First-principles data

1. NbN [I41md], (110) surface, 7.1 Å film: LAK valence band maximum below the vacuum level 2.76 eV
2. (110)-oriented orthorhombic SnTiS4 surface [Imma], 10.0 Å thin film: revTPSS valence band maximum below the vacuum level 6.25 eV
3. (11-20)-oriented rhombohedral LaNaO2 surface [R-3m], 5.4 Å thin film: PBE+D3(BJ) valence band maximum below the vacuum level 3.32 eV
4. Sc3Ga2N5 [I4/mmm], (110) surface, 4.4 Å film: PBE valence band maximum below the vacuum level 3.63 eV
5. (10-10)-oriented rhombohedral ZnMgO2 surface [R-3m], 5.3 Å thin film: HSE06@PBE valence band maximum below the vacuum level 6.25 eV
6. (11-20)-oriented rhombohedral GaIn4P5 surface [R3m], 6.2 Å thin film: r²SCAN valence band maximum below the vacuum level 5.48 eV
7. orthorhombic Sb2S3 [Pnma], sheet, 3L: r2SCAN+rVV10 valence band maximum below the vacuum level 5.55 eV
8. InAlP2 [R3m], (11-20) surface, 4.0 Å film: HSE06 valence band maximum below the vacuum level 6.22 eV
9. W3SeS5, sheet: optB88-vdW (remark: doubtful) valence band maximum below the vacuum level 5.79 eV
10. InGaN2 [I-42d], (110) surface, 6.8 Å film: PBE valence band maximum below the vacuum level 5.38 eV
11. (001)-oriented orthorhombic ZnMg2O3 surface [Immm], 13.6 Å thin film: PBEsol valence band maximum below the vacuum level 4.44 eV
12. InGaP2 [Pmn21], (100) surface, 4.0 Å film: PBEsol valence band maximum below the vacuum level 5.70 eV